Relaxed structures from a DFT study of these cases:
- bulk polar (Pca21) Hf0.5Zr0.5O2; ordered alloy, stress-free
- bulk bcc W; stress-free
- a shorted capacitor of polar (Pca21) Hf0.5Zr0.5O2 (001) between W(110) electrodes; 8 cation planes thick, ordered alloy, bcc W strained to fit the film, abrupt single-domain model

They can include metastable forms, forms that only their symmetry keeps from distorting, and reference structures, such as a clean host or a free molecule. Many lattices were held, and may come from another functional. Learned potentials proposed many of the starting structures, and made any amorphous part.

A periodic stack of film and electrode (24 Hf, 97 O, 55 W and 24 Zr atoms), relaxed in r2SCAN+rVV10 with its third lattice vector free:
200
Lattice="5.2453 0 0 0.0046 15.1053 0 -0.4019 3.6253 31.8512" pbc="T T T"
Zr 2.515 7.542 0.025
Hf 5.093 10.017 0.086
O 3.358 0.926 0.631
O 0.739 6.619 0.582
O 3.367 10.982 0.627
O 0.739 1.561 0.727
O 3.419 5.962 0.75
O 0.795 11.626 0.789
O 1.393 8.984 1.117
O 4.002 13.594 1.134
O 3.995 3.521 1.178
O 1.349 4.038 1.174
O 4.027 8.602 1.2
O 1.365 14.095 1.158
Hf 0.162 2.603 2.501
Zr 2.786 4.919 2.532
Hf 0.157 7.607 2.475
Zr 2.762 10.012 2.492
Hf 0.162 12.706 2.501
Zr 2.776 15.056 2.481
O 4.564 0.887 3.132
O 1.943 1.67 3.139
O 1.927 6.669 3.118
O 4.544 10.972 3.136
O 4.562 5.929 3.186
O 1.92 11.715 3.177
O 3.87 3.56 3.746
O 1.222 3.993 3.732
O 3.844 8.613 3.712
O 1.194 9.011 3.688
O 3.854 13.647 3.702
O 1.217 14.074 3.718
Hf 5.075 4.93 5.032
Zr 2.445 7.637 5.011
Hf 5.061 9.981 4.995
Zr 2.44 12.688 5.029
Hf 5.056 15.024 5.012
Zr 2.435 2.592 5.058
O 3.259 0.832 5.582
O 0.619 1.671 5.607
O 3.301 5.913 5.649
O 3.3 10.937 5.644
O 0.652 11.704 5.647
O 0.672 6.665 5.671
O 1.366 9.029 6.244
O 3.991 13.631 6.243
O 4.005 3.574 6.28
O 1.354 4.015 6.259
O 4.014 8.599 6.253
O 1.349 14.069 6.254
Hf 0.172 2.618 7.544
Zr 2.795 4.971 7.548
Hf 0.171 7.648 7.533
Zr 2.8 9.972 7.536
Hf 0.147 12.695 7.517
Zr 2.787 15.034 7.552
O 2.018 1.768 7.955
O 4.611 15.948 8.041
O 1.919 11.7 8.116
O 4.581 5.941 8.216
O 1.952 6.716 8.167
O 4.557 10.963 8.211
O 3.902 3.591 8.805
O 1.257 4.055 8.774
O 3.883 8.591 8.792
O 1.232 9.019 8.808
O 3.879 13.616 8.751
O 1.221 14.038 8.776
Zr 2.442 2.609 9.97
Zr 2.439 12.608 10.007
Hf 5.031 15 10.027
Hf 5.074 4.914 10.096
Zr 2.459 7.653 10.075
Hf 5.07 9.96 10.071
O 0.573 1.78 10.284
O 3.087 15.829 10.314
O 3.316 5.9 10.682
O 3.261 10.843 10.671
O 0.721 6.619 10.786
O 0.679 11.641 10.751
O 3.943 13.407 11.237
O 1.323 3.938 11.292
O 4.023 8.578 11.349
O 1.411 13.964 11.283
O 3.935 3.523 11.397
O 1.375 9 11.368
O 4.819 15.513 12.043
Hf 0.119 2.36 12.369
Zr 2.859 14.969 12.401
Zr 2.652 5.007 12.529
Hf 0.172 7.675 12.619
Zr 2.783 10.053 12.596
Hf 0.163 12.777 12.569
O 1.947 1.584 12.989
O 4.604 5.959 13.216
O 1.935 11.793 13.233
O 1.97 6.735 13.302
O 4.567 11.022 13.257
O 0.961 3.747 13.773
O 3.889 8.651 13.885
O 3.851 13.766 13.858
O 1.175 14.137 13.905
O 4.315 1.605 14.01
O 1.241 9.086 13.954
O 3.431 4.037 14.102
Zr 2.504 2.42 14.907
Hf -0.165 4.861 15.006
Hf 5.02 10.07 15.122
Zr 2.369 12.799 15.107
Zr 2.456 7.743 15.157
Hf 4.97 15.094 15.179
O 0.878 6.551 15.704
O 3.231 11.017 15.662
O 0.665 11.735 15.75
O 0.788 16.638 15.944
O 3.669 6.185 15.969
O 3.224 15.912 15.98
O 1.44 3.895 16.312
O 4.037 3.645 16.527
O 3.901 8.779 16.453
O 3.941 13.602 16.455
O 1.245 14.115 16.514
O 1.242 8.921 16.609
Hf -0.144 7.345 17.333
Hf 0.224 2.62 17.529
Zr 2.695 4.99 17.55
Zr 2.679 10.183 17.582
Hf 0.135 12.715 17.65
Zr 2.812 14.871 17.747
O 4.678 10.85 18.042
O 2.079 12.1 18.034
O 0.705 5.603 18.09
O 3.183 6.895 18.177
O 4.15 16.353 18.253
O 1.495 16.372 18.675
W 0.655 5.362 20.074
W 3.139 6.837 20.137
W 4.831 10.816 20.07
W 2.079 12.312 20.099
W 4.036 16.433 20.24
W 1.279 2.692 20.266
W 3.575 4.055 20.3
W 4.412 13.656 20.282
W 1.492 14.993 20.305
W 0.198 8.172 20.375
W 2.519 9.524 20.398
W -0.273 3.362 22.43
W 2.105 4.746 22.408
W 4.489 6.09 22.442
W 1.607 7.429 22.429
W 3.996 8.847 22.443
W 1.124 10.26 22.446
W 3.505 11.6 22.427
W 0.637 12.928 22.413
W 3.018 14.335 22.435
W 0.176 15.72 22.449
W 2.568 17.082 22.461
W 3.519 4.034 24.637
W 0.657 5.401 24.629
W 3.046 6.783 24.622
W 0.184 8.168 24.627
W 2.545 9.533 24.642
W 4.93 10.905 24.645
W 2.093 12.283 24.637
W 4.479 13.651 24.639
W 1.144 17.77 24.638
W 1.605 15.013 24.655
W 3.995 16.395 24.668
W 2.069 4.704 26.827
W 4.479 6.092 26.807
W 1.603 7.458 26.82
W 0.646 12.932 26.847
W -0.314 3.35 26.887
W 3.974 8.846 26.854
W 1.13 10.228 26.863
W 3.512 11.559 26.875
W 3.034 14.314 26.859
W 0.19 15.738 26.884
W 2.56 17.08 26.877
W 2.995 6.675 28.907
W 0.23 8.2 28.915
W 1.698 14.962 28.918
W 3.479 4.111 28.971
W 4.535 13.664 28.98
W 0.57 5.4 29.085
W 2.567 9.439 29.097
W 4.859 10.758 29.105
W 2.056 12.137 29.086
W 3.987 16.298 29.136
W 1.12 17.881 29.087
O 0.945 13.596 30.337
O 3.792 12.344 30.441
O 2.944 17.814 30.435
O 0.27 6.981 30.589
O 2.877 7.856 30.606
O 0.173 16.999 30.679
Zr 1.992 6.233 31.819
Hf 4.627 8.53 31.803
Zr 2.016 16.285 31.808
Hf 4.652 18.664 31.839
